optB88-vdW//rev-vdW-DF2 predicts that Ir(acac)3 adsorbed on Ir(211) precovered with 5.5 CO per nm² (1.82 nm² cell, acac: acetylacetonate) (remark: the same calculation in rev-vdW-DF2 missed its lab check on clean surfaces) has a ΔE_ads (negative for stable adsorption) of -2.30 eV and an adsorption energy relative to that on the clean surface (positive = destabilized) of 1.03 eV.
RPBE//rev-vdW-DF2 predicts that CuI adsorbed on Al-terminated θ-CuAl2(001) precovered with 21.9 Cu per nm² (1.46 nm² cell) (remark: the same calculation in rev-vdW-DF2 missed its lab check on clean surfaces; the surface itself rearranges; the layer rearranges into a lower form than its reference; an adsorbed state may be short-lived; it may split as it lands; the layer has a lower arrangement that the search missed; the layer is metastable) has a ΔE_ads (negative for stable adsorption) of -2.41 eV.
r2SCAN+rVV10 predicts that MeOH adsorbed on Si(111), with one OH on each top Si atom (coverage 0.87 per nm², intact) (remark: not checked against measurements; an idealized termination) has a binding energy to the surface (negative if bound) of -0.80 eV.
ωB97M-V//r2SCAN+rVV10 predicts that WCl5 adsorbate on a bare β-Si3N4(0001) slab (coverage 0.67 per nm², intact) (remark: not checked against measurements; partly dissociated, with a bond stretched by over 18%; the surface is metastable, as it has a lower form) has a binding energy to the surface (negative if bound) of -5.26 eV.
rev-vdW-DF2//r2SCAN+rVV10 predicts that Cl2 adsorbed on bare wurtzite ZnO(10-10) (coverage 0.75 per nm², intact) (remark: not checked against measurements; at best metastable, as a reacted form is lower in r2SCAN+rVV10) has a binding energy to the surface (negative if bound) of -0.78 eV.
vdW-DF2 predicts that Ru(EtCp)2 adsorbed on θ-TaN(0001), with a full layer of NH in the places of the next N (coverage 1.12 per nm², intact) (remark: not checked against measurements; an idealized termination) has a binding energy to the surface (negative if bound) of -0.95 eV.
RPBE//rev-vdW-DF2 gives NH3 on CH2CHCHCH2/Mo(110) at a precoverage of 1.8 CH2CHCHCH2/nm² (1.12 nm² cell) (remark: the same calculation in rev-vdW-DF2 missed its lab check on clean surfaces; the layer has a lower arrangement that the search missed) a ΔE_ads (negative for stable adsorption) of -0.41 eV and an adsorption energy relative to that on the clean surface (positive = destabilized) of 0.26 eV.
RPBE//rev-vdW-DF2 gives CH3NH2 on the Si/Ti-terminated (0001) surface of Ti5Si3 (remark: the same calculation in rev-vdW-DF2 missed its lab check; the program warned about an electronic state) a ΔE_ads (negative for stable adsorption) of -0.85 eV and a formation energy (gas-phase references: CH4, NH3, H2) of 0.31 eV.
optB88-vdW//rev-vdW-DF2 gives Co(CO)3(NO)* on Al/Co-terminated CoAl(110) precovered with 3.3 C2H5/nm² (0.91 nm² cell) (remark: the same calculation in rev-vdW-DF2 missed its lab check on clean surfaces) a ΔE_ads (negative for stable adsorption) of -3.28 eV.
r2SCAN+rVV10//rev-vdW-DF2 gives MoCl5/Si-terminated Mo3Si(110) with an Mo precoverage of 17.7 nm⁻² (1.35 nm² cell) (remark: the same calculation in rev-vdW-DF2 missed its lab check on clean surfaces; an adsorbed state may be short-lived; it may split as it lands) a ΔE_ads (negative for stable adsorption) of -8.73 eV.
rev-vdW-DF2 gives O3 on O/Rh(211) at an O precoverage of 7.5 atoms/nm² (1.07 nm² cell) (remark: this method missed its lab check on clean surfaces; a stray imaginary mode, so a lower structure may lie near; an adsorbed state may be short-lived; it may split as it lands) a ΔE_ads (negative for stable adsorption) of -2.01 eV and an adsorption energy relative to that on the clean surface (positive = destabilized) of 1.04 eV.
RPBE-D3//r2SCAN+rVV10 gives CF2 on α-cristobalite SiO2 (101) with 4.9 Si-H groups per square nanometre (coverage 0.61 per nm², intact) (remark: not checked against measurements; at best metastable, as a reacted form is lower in r2SCAN+rVV10) a binding energy to the surface (negative if bound) of -0.11 eV.